Calculated properties

Mo₂Ti₂C₃ in I4/mmm, No. 139
functional: LAK
remark: doubtful: it includes the strain energy of another functional's geometry
formation energy per atom: -0.39 eV per atom

GaCoBa₂ in R3m, No. 160
functional: DFT-PBEsol
N(E) within ~0.2 eV of EF: 1.167 states/eV per atom

SnSTe in P-6m2, No. 187
functional: r2SCAN+rVV10
volume per atom: 26.0 Å³ per atom

ZrTiTe4 in P2/m, +1.2% biaxial strain in the (100) plane
functional: DFT (LDA)
volume per atom: 27.4 Å³ per atom